DFT results

Compound, Symmetry, Theory, Result, experiment
tetragonal ordered MgSe0.5S0.5, "I-42d, tetragonal", r2SCAN meta-GGA, ρ 2.71 g/cm3; E_hull (compound itself excluded from the hull) 22 meV per atom; crystal binding energy relative to isolated atoms 3.78 eV/atom, -
kesterite-type copper zinc tin sulfide, -, r2SCAN meta-GGA, ρ 4.60 g/cm3; E_hull (compound itself excluded from the hull) 2 meV per atom; crystal binding energy relative to isolated atoms 3.62 eV/atom, "density = 4.547 g/cm³ (kesterite, powder, X-ray density, X-ray diffraction)"
Ti3GaN, Cmcm, r2SCAN meta-GGA, ρ 5.57 g/cm3; E_hull (compound itself excluded from the hull) -63 meV per atom; crystal binding energy relative to isolated atoms 5.50 eV/atom; D(EF) 0.57 per eV per atom, -
orthorhombic Cs2ZrO3 (caesium zirconate), "Cmcm, orthorhombic", r2SCAN meta-GGA, ρ 5.15 g/cm3; E_hull (compound itself excluded from the hull) -70 meV per atom; crystal binding energy relative to isolated atoms 5.25 eV/atom, "density = 5.2 g/cm³ (orthorhombic, theoretical (X-ray) density)"